| Crystal | Space group | Theory | Density [g/cc] | Average nearest-neighbor distance [Å] | Unit-cell parameter a [Å] | c-axis lattice parameter [Å] | Mean distance d<sub>avg</sub> of the 6 nearest atoms from the Ir site [Å] |
|---|---|---|---|---|---|---|---|
| Co7 Ir2 Y3 | R-3m | DFT-PBEsol | 10.16 | 2.560 | 4.981 | 24.28 | 2.494 |